DFT results

Mg$_{2}$ZnTe$_{3}$ (Cmc2$_{1}$, No. 36) was studied in hybrid DFT (HSE06) (remark: doubtful: it includes the strain energy of another functional's geometry), where its ZnTe–MgTe mixing energy (P63mc endmembers as reference) equals 7.291 meV/atom.
MgZn$_{2}$Te$_{3}$ (Cmc2$_{1}$, No. 36) was studied in hybrid DFT (HSE06) (remark: doubtful: it includes the strain energy of another functional's geometry), where its ZnTe–MgTe mixing energy (P63mc endmembers as reference) equals 7.107 meV/atom.